Computed values

Crystal  Symmetry  System  Method  Greatest distance moved by any host atom [angstrom]
TiSiC2  P3m1  neutral native C interstitial, +2% biaxial strain in the (0001) plane of the ordered structure, 32-atom supercell  GGA-PBEsol  0.458